Task: estimate the LDA result for trigonal Au$_2$In$_2$Sb (P-3m1) (remark: doubtful).
Answer: density of states within about 0.2 eV of the Fermi level 0.386 states/eV per atom

Q: What does MN15-L give for hexagonal Sc$_2$AsSe (P6$_3$/mmc)?
A: The density of states within about 0.2 eV of the Fermi level is 0.456 states/eV per atom.